First-principles data

Calculations on cleavage through a sheet of Re on Rh sites in the (111) plane of Rh (Fm-3m) (Re areal density 4.0 nm⁻², i.e. 1 per 4 in-plane primitive cells, uncharged cell, interlayer spacing 2.19 Å at the cut) with r2SCAN+rVV10 on r2SCAN geometries (remark: not checked against measurements; r2SCAN probably overstates the clean faces' magnetism) yield a change in rigid work of separation per Re atom relative to the pure crystal of 0.69 eV, a maximum traction under rigid separation (estimated at the r2SCAN peak-traction opening) of 40.2 GPa and a relative change in maximum cleavage stress with respect to the pristine crystal, estimated at the separation where the r²SCAN traction peaks of 8.3 %.